monoclinic C10H6ClNO [P21/c] by r²SCAN+rVV10 → 2p orbital population per C atom (occupied states) 2.7, centroid of the occupied C 2p PDOS (E_VBM = 0) -4.85 eV, 1s orbital population per H atom (occupied states) 0.7, centroid of the occupied H 1s PDOS (E_VBM = 0) -5.67 eV, 2p orbital population per O atom (occupied states) 4.6, centroid of the occupied O 2p PDOS (E_VBM = 0) -3.53 eV
MnAuGa [P-6m2] by r²SCAN → 4p orbital population per Ga atom (occupied states) 2.7, centroid of the occupied Ga 4p PDOS (EF = 0) -3.73 eV
monoclinic Pb2As2O7 [C2/m] by r²SCAN → 6s orbital population per Pb atom (occupied states) 1.9, centroid of the occupied Pb 6s PDOS (E_VBM = 0) -5.42 eV, 6p orbital population per Pb atom (occupied states) 0.8, centroid of the occupied Pb 6p PDOS (E_VBM = 0) -3.84 eV, 4s orbital population per As atom (occupied states) 0.5, centroid of the occupied As 4s PDOS (E_VBM = 0) -9.31 eV
Ti12Al3Sb [Pmmm] by r²SCAN → 5p orbital population per Sb atom (occupied states) 3.8, centroid of the occupied Sb 5p PDOS (EF = 0) -4.06 eV
tetragonal La2Pt4GaP3 [P-4m2] by r²SCAN → 4s orbital population per Ga atom (occupied states) 1.2, centroid of the occupied Ga 4s PDOS (EF = 0) -6.89 eV, 4p orbital population per Ga atom (occupied states) 2.1, centroid of the occupied Ga 4p PDOS (EF = 0) -3.66 eV, 3p orbital population per P atom (occupied states) 3.5, centroid of the occupied P 3p PDOS (EF = 0) -4.74 eV
tetragonal Y2TaPt4Si3 [P-4m2] by r²SCAN → 4d orbital population per Y atom (occupied states) 2.1, centroid of the occupied Y 4d PDOS (EF = 0) -2.72 eV, 5d orbital population per Ta atom (occupied states) 4.0, centroid of the occupied Ta 5d PDOS (EF = 0) -2.99 eV, 5d orbital population per Pt atom (occupied states) 8.9, centroid of the occupied Pt 5d PDOS (EF = 0) -4.51 eV
monoclinic GdNpCl6 [C2] by r²SCAN+rVV10 → 5d orbital population per Gd atom (occupied states) 1.6, 4f orbital population per Gd atom (occupied states) 7.1, centroid of the occupied Gd 4f PDOS (E_VBM = 0) -5.43 eV, 6d orbital population per Np atom (occupied states) 1.6, 5f orbital population per Np atom (occupied states) 4.2, centroid of the occupied Np 5f PDOS (E_VBM = 0) -0.20 eV
orthorhombic CrPd4Pt [Pmmm] by r²SCAN → 3d orbital population per Cr atom (occupied states) 4.8, centroid of the occupied Cr 3d PDOS (EF = 0) -1.86 eV, 4d orbital population per Pd atom (occupied states) 9.3, centroid of the occupied Pd 4d PDOS (EF = 0) -2.82 eV, 5d orbital population per Pt atom (occupied states) 9.0, centroid of the occupied Pt 5d PDOS (EF = 0) -3.01 eV
rhombohedral Mn4Co8Al3Ge [R-3m] by r²SCAN → 4s orbital population per Ge atom (occupied states) 1.4, centroid of the occupied Ge 4s PDOS (EF = 0) -9.89 eV, 4p orbital population per Ge atom (occupied states) 3.2, centroid of the occupied Ge 4p PDOS (EF = 0) -4.46 eV
orthorhombic Ti3FeIr2Ga2Al [Amm2] by r²SCAN → 3d orbital population per Ti atom (occupied states) 2.8, centroid of the occupied Ti 3d PDOS (EF = 0) -2.09 eV, 3d orbital population per Fe atom (occupied states) 6.8, centroid of the occupied Fe 3d PDOS (EF = 0) -2.18 eV, 5d orbital population per Ir atom (occupied states) 8.0, centroid of the occupied Ir 5d PDOS (EF = 0) -3.24 eV
La3PdN [P2/m] by r²SCAN+rVV10 → 2p orbital population per N atom (occupied states) 3.9, centroid of the occupied N 2p PDOS (EF = 0) -3.09 eV
orthorhombic ScRuPtAl [Pmmm] by r²SCAN → 3d orbital population per Sc atom (occupied states) 1.8, centroid of the occupied Sc 3d PDOS (EF = 0) -3.03 eV, 4d orbital population per Ru atom (occupied states) 7.6, centroid of the occupied Ru 4d PDOS (EF = 0) -2.22 eV, 5d orbital population per Pt atom (occupied states) 9.0, centroid of the occupied Pt 5d PDOS (EF = 0) -4.19 eV